Simulation summary

Compound; Symmetry; Theory; Remark; Result
MgHf₅; P6̄2m, #189; PBEsol; -; wavenumber of the lowest-lying optical phonon at the Brillouin zone centre (negative if imaginary) 76.20 cm-1
Ir₅CoAl₄; P4/mmm, #123; r²SCAN; doubtful: the cell isn't fully relaxed; "DOS within ~0.2 eV of E_F 0.441 states/eV per atom; spin polarisation of the electronic states near the Fermi level -58.74 %; highest spin magnetic moment among all atomic sites 2.211 Bohr magnetons"